Computed values

compound & space group & case & functional & result \\
\hline
ordered Ba$_{0.5}$Ca$_{0.5}$HfO$_{3}$ & I-42m & - & PBE0@PBE & computed band gap 6.60 eV \\
NbIrSi(001) & Pnma & 14.5 Å thick film & r2SCAN & workfunction 4.27 eV \\
NbSnPtSe$_{4}$S$_{2}$ & - & freestanding sheet & PET-MAD-S 1.6 (machine-learned potential) & ΔH$_{f}$ -0.57 eV/atom \\
TaWS$_{2}$Se$_{2}$ & P3m1 & neutral point defect V$_{\mathrm{Se}}$ (next to 3 Ta), 24-atom simulation cell & rVV10 & density of electronic states g(E) within roughly 0.4 eV on either side of the Fermi level 0.222 states/eV per atom \\